DFT-PBE run on NaLuHf2O6 (Pmm2) finished: electron effective mass = 0.44 electron masses